Compound & Case & Method & Remark & IR intensity per cell from the dynamic dipole normal to the surface [km/mol] \\
\hline
pristine Ru(0001) slab & band of the skeletal bend at C bonded to Ni and O (mixed with the skeletal bend at Ni bonded to three C and three Ru; 2 modes per cell) at the reacting site after the step Ni(CO)4 → Ni(CO)3* + CO*, 1.0 nm² cell & PBEsol & not checked against measurements; the product may have lower forms & 0.1 \\